Relaxed structures from a DFT study of N on O's site next to Zr on Al's site in Al2O3 (R-3c)

They can include metastable forms, forms that only their symmetry keeps from distorting, and reference structures, such as a clean host or a free molecule. Many lattices were held, and may come from another functional. Learned potentials proposed many of the starting structures, and made any amorphous part.

A supercell with the defect (75 Al, 1 N, 113 O and 1 Zr atoms, charge +1, net moment 1 μB), relaxed in HSE06:
190
Lattice="4.7596 10.9917 -4.3321 7.1393 -9.6178 -4.3321 -11.8989 -1.374 -4.3321" pbc="T T T"
Al 0.001 -0.014 -11.102
Al 0.01 -2.765 -10.609
Al -2.378 1.373 -10.604
Al 2.389 1.371 -10.602
O -0.927 -4.127 -9.756
O -3.113 -2.873 -9.76
O 1.658 -2.862 -9.757
O -0.71 -1.277 -9.79
O 4.039 -1.264 -9.754
O 1.473 -0.009 -9.761
O 1.663 2.855 -9.754
O -0.921 4.135 -9.773
O -3.111 5.393 -9.755
O -3.114 -5.389 -9.749
O -3.291 0.003 -9.721
O 6.215 0.003 -9.741
O -0.734 1.268 -9.722
O 4.03 1.259 -9.75
O -3.107 2.844 -9.711
Al -2.358 -1.422 -8.952
Al -4.768 -5.498 -8.912
Al -0.014 -5.492 -8.897
Al 2.406 -1.394 -8.913
Al 7.139 -1.373 -8.91
Al 4.759 2.742 -8.904
Al -4.801 2.756 -8.921
Al 0.035 2.781 -8.934
Al -2.382 6.894 -8.912
Al -4.814 -0.054 -8.464
Al 0.085 -0.03 -8.484
Al -2.394 4.198 -8.469
Al -4.758 -8.243 -8.425
Al -2.39 -4.155 -8.432
Al 2.376 -4.122 -8.421
Al 4.763 0 -8.426
Al 9.518 -0.002 -8.428
Al 2.407 4.126 -8.425
Al -4.759 8.244 -8.434
O -1.539 -0.275 -7.651
O -3.843 -9.621 -7.581
O -6.411 -8.36 -7.578
O -1.657 -8.359 -7.583
O -4.032 -6.759 -7.585
O 0.724 -6.757 -7.577
O -6.221 -5.494 -7.593
O -1.459 -5.507 -7.583
O 3.299 -5.484 -7.568
O -4.041 -4.236 -7.589
O 0.729 -4.241 -7.581
O 5.492 -4.229 -7.583
O -1.649 -2.695 -7.587
O -6.42 -2.639 -7.591
O 3.117 -2.642 -7.588
O 7.868 -2.632 -7.585
O -3.826 -1.38 -7.587
O 0.947 -1.393 -7.597
O 5.683 -1.374 -7.584
O 10.444 -1.377 -7.593
O -6.432 -0.125 -7.587
O 3.11 -0.117 -7.589
O 7.87 -0.108 -7.577
O -4.187 1.459 -7.588
O 0.717 1.492 -7.581
O 5.485 1.483 -7.585
O 10.245 1.487 -7.582
O 3.305 2.741 -7.582
O 8.064 2.749 -7.574
O -6.245 2.768 -7.572
O -1.369 2.916 -7.611
O -4.027 3.991 -7.575
O 0.776 4.031 -7.573
O 5.485 4.01 -7.577
O -6.404 5.61 -7.587
O -1.647 5.632 -7.59
O 3.116 5.612 -7.581
O -3.836 6.87 -7.592
O 0.926 6.868 -7.579
O -6.406 8.128 -7.602
O -1.654 8.138 -7.585
O -4.033 9.729 -7.586
Zr -2.331 1.357 -6.875
Al -7.132 -6.866 -6.76
Al 7.133 1.377 -6.756
Al -2.383 -6.874 -6.741
Al 2.368 -6.857 -6.723
Al -4.783 -2.757 -6.74
Al 0.02 -2.763 -6.746
Al 4.761 -2.748 -6.742
Al 9.519 -2.748 -6.747
Al -7.152 1.367 -6.739
Al 2.391 1.361 -6.741
Al -4.753 5.505 -6.742
Al 0.004 5.514 -6.74
Al 4.761 5.497 -6.74
Al -2.384 9.616 -6.737
Al -4.754 -5.489 -6.27
Al -0.004 -5.5 -6.253
Al -2.369 -1.519 -6.272
Al -7.152 -1.377 -6.262
Al 2.381 -1.379 -6.264
Al 7.134 -1.382 -6.27
Al -9.522 2.746 -6.253
Al 4.751 2.748 -6.262
Al -2.374 6.874 -6.265
Al 2.382 6.873 -6.254
Al 7.135 6.875 -6.268
Al 2.375 -9.612 -6.231
Al 4.754 -5.491 -6.246
Al -4.834 2.783 -6.227
Al 0.096 2.817 -6.234
O 4.031 -9.728 -5.412
O 1.647 -8.129 -5.399
O 6.404 -8.133 -5.421
O -0.921 -6.874 -5.412
O 3.834 -6.865 -5.405
O -3.106 -5.618 -5.418
O 1.647 -5.608 -5.41
O 6.408 -5.611 -5.414
O -5.498 -4.015 -5.423
O -0.729 -4.015 -5.413
O 4.029 -4.009 -5.414
O -3.319 -2.804 -5.417
O 1.459 -2.751 -5.421
O -8.071 -2.746 -5.423
O 6.213 -2.749 -5.422
O -10.25 -1.486 -5.419
O -5.509 -1.504 -5.414
O -0.72 -1.498 -5.428
O 4.025 -1.491 -5.423
O -7.873 0.111 -5.418
O 1.648 0.113 -5.423
O 6.402 0.103 -5.422
O -10.446 1.372 -5.414
O -5.691 1.369 -5.405
O -0.847 1.44 -5.377
O 3.836 1.367 -5.419
O -7.871 2.635 -5.41
O 1.69 2.644 -5.406
O 6.401 2.628 -5.429
O -3.16 2.677 -5.37
O -0.722 4.248 -5.413
O 4.036 4.238 -5.414
O -5.506 4.253 -5.407
O -3.302 5.5 -5.422
O 1.463 5.5 -5.41
O 6.214 5.504 -5.418
O -0.726 6.763 -5.42
O 4.032 6.762 -5.418
O 1.652 8.358 -5.413
O 6.408 8.357 -5.427
O 3.833 9.626 -5.427
N -3.098 0.006 -5.35
Al 4.757 -8.242 -4.577
Al -2.378 -4.145 -4.564
Al 2.378 -4.122 -4.576
Al -9.521 -0.003 -4.579
Al 0.006 -0.004 -4.565
Al 4.736 -0.013 -4.578
Al 2.395 4.135 -4.561
Al -2.378 4.158 -4.555
Al 4.76 8.251 -4.586
Al -4.816 -0.031 -4.52
Al 2.375 -6.869 -4.085
Al -4.762 -2.761 -4.091
Al -0.004 -2.755 -4.095
Al 4.754 -2.752 -4.099
Al -7.153 1.381 -4.087
Al 2.38 1.375 -4.087
Al 0.009 5.502 -4.09
Al 4.748 5.511 -4.092
Al -2.417 1.421 -4.031
O 0.923 -4.122 -3.252
O -1.656 -2.858 -3.254
O 3.104 -2.861 -3.255
O 0.715 -1.259 -3.255
O -1.486 0.007 -3.282
O 3.291 -0.006 -3.255
O 3.109 -5.388 -3.241
O -4.051 -1.277 -3.226
O -6.231 0.003 -3.24
O -4.053 1.271 -3.211
O 0.729 1.258 -3.241
O -1.655 2.877 -3.24
O 3.106 2.86 -3.244
O 0.923 4.122 -3.249
O 3.104 5.386 -3.249
Al -2.389 -1.377 -2.408
Al 2.371 -1.377 -2.414
Al 0.003 2.752 -2.404
Al 0.005 0.004 -1.922
